Calculated properties

monoclinic Y2Se3 (diyttrium triselenide) in #12, Va_Y^0 defect (site 1 of 3), supercell size: 30 atoms / r2SCAN meta-GGA / average outward displacement of the defect's nearest neighbors 0.019 Å / maximum atomic displacement in the host lattice 0.094 Å
orthorhombic V4WRu in #65 / TM / density of states within about 0.2 eV of the Fermi energy 0.506 states/eV per atom
orthorhombic Mg2La3Pt2AuIn(010) surface in #38, film 19.7 angstroms in thickness / MACE-MPA-0 (machine-learned potential) / specific surface energy 0.95 J m⁻²
chalcopyrite SnCdP2, Re incorporated on the Sn sublattice, 1 out of 10 / WC / total spin magnetic moment of the cell 0.999 μB / maximum local spin moment 0.509 μB
rhombohedral ScZr3Ru4 in #166 / HSEsol / density of states within about 0.2 eV of the Fermi energy 0.213 states/eV per atom
tetragonal SnSiGe2 in #115, P_Ge defect (next to 4 Si), substituted fraction x = 1/16 / HSE06 hybrid DFT (remark: doubtful) / substitution energy E_sub 0.51 eV
tetragonal NbCo3Al2(101) surface in #123, film 10.6 angstroms in thickness / r²SCAN+rVV10 / density of states within about 0.2 eV of the Fermi energy 0.596 states/eV per atom
Zr5IrGa2 in I4/mmm / HSEsol / density of states within about 0.4 eV of the Fermi energy 0.583 states/eV per atom
CsF2 in I4/mmm / HSE06 hybrid DFT (remark: doubtful: it includes the strain energy of another functional's geometry) / E_f -1.53 eV/atom
hexagonal Mn12Cu11AuGa12 in #189 / r2SCAN meta-GGA / density of states within about 0.4 eV of the Fermi energy 0.442 states/eV per atom / near-EF spin polarization -54.38 % / maximum local spin moment 3.909 μB
Sc3RuPt2 in P4/mmm / HSE06 hybrid DFT (remark: doubtful: it includes the strain energy of another functional's geometry) / E_f -1.24 eV/atom
trigonal GeBi4STe6 in #164, Cl_Te defect (site 3 of 3), substituted fraction x = 1/18 / r²SCAN+rVV10 / substitution energy E_sub -0.36 eV
monoclinic Mg3CdZn2Se6 in #8 / HSE06 hybrid DFT / calculated maximum gap around the Fermi energy 2.541 eV / calculated HOMO-LUMO gap 2.541 eV
BeZnS2 in Pmn21 / HSE06 hybrid DFT / E_f -1.03 eV/atom
In6Ga in C2/m / WC / density of states within about 0.4 eV of the Fermi energy 0.390 states/eV per atom
Y2Sc2Ge2N in I4/mmm / DFT (PBEsol) / V/N 19.4 Å³ per atom
orthorhombic lanthanum orthotantalate, C_O defect (site 1 of 4), 6.25% C-doped / HISS / calculated maximum gap around the Fermi energy 3.238 eV / calculated HOMO-LUMO gap 3.238 eV / total spin magnetic moment of the cell 2 μB / maximum local spin moment 1.117 μB
tetragonal CdHg3Te4 in #115, In_Hg defect (site 2 of 2), substituted fraction x = 1/12 / HSE06 hybrid DFT / calculated maximum gap around the Fermi energy 0.208 eV / calculated HOMO-LUMO gap 0.000 eV
tetragonal TiPd14Sn in #123, Va_Pd^0 defect (site 1 of 5), supercell size: 32 atoms / optPBE-vdW / density of states within about 0.4 eV of the Fermi energy 1.031 states/eV per atom
hexagonal TaAu5 in #189 / optB88-vdW (remark: doubtful: it includes the strain energy of another functional's geometry) / E_f -0.01 eV/atom
rhombohedral Ti3W4 in #166 / PET-OMAD-S (machine-learned potential) / lowest optical-branch frequency at the BZ center (negative for an imaginary mode) 108.5 cm^-1
monoclinic Ag7Cu2(100) surface in #12, film 4.3 angstroms in thickness / HSE12s (remark: doubtful: it includes the strain energy of another functional's geometry) / specific surface energy 0.93 J m⁻²
cubic Rh2CuAl in #225 / DFT (PBEsol) / density of states within about 0.2 eV of the Fermi energy 0.999 states/eV per atom / mean Fermi speed 3.409 10⁵ m/s
tetragonal K2NaTiOF5(100) surface in #107, film 5.9 angstroms in thickness / HSE06 hybrid DFT / ionization potential (IP) 7.87 eV
tetragonal La4Ge2As in #122, Al_Ge defect, substituted fraction x = 1/8 / DFT-LDA / density of states within about 0.4 eV of the Fermi energy 0.717 states/eV per atom
YAg5 in F-43m, neutral Y vacancy, 24-atom cell / DFT (PBEsol) / density of states within about 0.4 eV of the Fermi energy 0.467 states/eV per atom
Hg5S3Se2 in C2, (100) surface, 14.2 Å film / DFT (PBEsol) / ionization potential (IP) 5.68 eV
orthorhombic Ag4AuSnBiSb in #24 / rMS-RPBEl (remark: doubtful: it includes the strain energy of another functional's geometry) / E_f 0.04 eV/atom
orthorhombic Ba5SbP2 in #69, As_P defect, substituted fraction x = 1/8 / r2SCAN meta-GGA / density of states within about 0.4 eV of the Fermi energy 0.520 states/eV per atom
tetragonal Ti2SiSb3 in #115, Bi_Sb defect (9-fold site), substituted fraction x = 1/12 / r²SCAN+rVV10 (remark: doubtful: it includes the strain energy of another functional's geometry) / substitution energy E_sub 0.49 eV
cubic Ti3Te(111) surface in #221, film 9.4 angstroms in thickness / DFT (PBEsol) / specific surface energy 1.36 J m⁻²
NiSn6Bi in C2/m, (110) surface, 3.4 Å film / HISS / calculated VBM–CBM gap 0.00 eV